| compound | space group | system | theory | remark | result |
|---|---|---|---|---|---|
| InGa4As5 | Imm2 | - | PBEsol | - | ΔHf -0.28 eV per atom |
| rock-salt OZn | - | +0.75% uniaxial strain along [001] | PBEsol | - | strain energy Es 0.146 meV/atom; uniaxial stress (+ tensile, − compressive) 1.032 GPa |
| Al2BaS4 | I422, No. 97 | - | r2SCAN | - | ΔHf -1.74 eV per atom |
| MoNbTi2 | Fm-3m, No. 225 | - | HSE12s+SOC | - | DOS within ~0.2 eV of EF 1.646 states/eV per atom; mean Fermi speed 4.196 10⁵ m/s |
| CMoNNb | R3m, No. 160 | at 2.5 GPa | HSE06 | - | average volume per atom 10.5 Å³ per atom |
| ZnZr2 | P6_3/mmc, No. 194 | - | HSE06 | - | calculated energy gap 0.00 eV |
| CoKSe2 | R3m, No. 160 | - | HSE06 | doubtful | mh* (harmonic average over directions) 0.593 m_e |
| CaLa2ZrO6 | R3 | - | HSE06 | - | average electron effective mass 0.73 m_e |
| AgAlCdS3 | Cm, No. 8 | - | PBEsol | doubtful | mean electronic dielectric constant ε∞ 6.389; polarization-averaged long-wavelength refractive index 2.528 |
| NiO6P2 | C2/m, No. 12 | on the lattice of NiV2O6 | vdW-DF | - | calculated energy gap 0.47 eV |
| PtSeTe | P3m1, No. 156 | - | r2SCAN+rVV10 | - | DOS within ~0.2 eV of EF 0.302 states/eV per atom; mean Fermi speed 4.796 10⁵ m/s |
| Ta4W5 | C2/m, No. 12 | - | MACE-MPA-0 (machine-learned potential) | - | compression modulus 307 GPa |
| Al2Mo5V | P-4m2, No. 115 | - | PBEsol | without LO-TO splitting | highest phonon wavenumber at q = 0 (without LO–TO splitting) 368 cm-1 |
| CoCu7 | Fmmm, No. 69 | - | PBEsol | - | compression modulus 173 GPa |
| As2Ga2InN | Cm, No. 8 | - | PBEsol | without LO-TO splitting | highest phonon wavenumber at q = 0 (without LO–TO splitting) 550 cm-1 |
| AlAsGa4Sb4 | I-4m2, No. 119 | - | HSE06 | - | calculated energy gap 0.87 eV |
| AgO4ScSn | I-4, No. 82 | - | r2SCAN | - | average volume per atom 17.9 Å³ per atom |
| BaCd2MgPd2 | P-3m1, No. 164 | - | PBEsol | - | min. optical phonon freq. at Γ (imag. as negative) 45.58 cm-1 |
| N3RuW2 | Cm, No. 8 | - | AM05 | doubtful: it includes the strain energy of another functional's geometry | ΔHf -0.16 eV per atom |
| AgOSY | R-3m, No. 166 | - | LDA | - | ΔHf -2.31 eV per atom |
| MgTe | R-3m, No. 166 | -1% uniaxial strain along [11-20] | r2SCAN+rVV10 | - | strain energy Es 0.372 meV/atom; uniaxial stress (+ tensile, − compressive) -0.360 GPa |
| InLiO2 | R-3m, No. 166 | - | PBEsol | - | average electron effective mass 0.33 m_e |
| AgGaSe4Si | I-4, No. 82 | on the lattice of AgInSiSe4 | HSE06 | - | calculated smallest direct gap 2.659 eV |
| Be4S5Se3Zn4 | P3m1, No. 156 | - | PBEsol | - | optical anisotropy Δn (ne − no) 0.022 |